Formula	System	Method	Remark	Isotropic part of the ²⁹Si hyperfine tensor [MHz]	Axial component b of the ²⁹Si hyperfine tensor (A∥ = a + 2b) [MHz]
Si (elemental silicon)	platinum-oxygen pair (Pt_Si–Oᵢ), charge +1, spin 1/2, about Cs symmetry, nucleus: Si with 4 Si at 2.35 to 2.37 Å, 4.01 Å from the atom with the most spin, mean of 2 alike	r²SCAN on HSE06 geometries	probably depends on the cell's size; the isotropic part lacks core polarization	-15.6	-3.88